Calculated properties

Task: estimate the r2SCAN, Reuss's bound at 300 K result for α-aluminium.
Answer: Reuss bulk modulus at 300 K by r2SCAN 85.9 GPa
In the lab, it shows a bulk modulus of 70 GPa (approximate).

Task: estimate the r2SCAN, Reuss's bound at 300 K result for SmPdSb2 (P4/nmm).
Answer: Reuss bulk modulus at 300 K by r2SCAN 69.6 GPa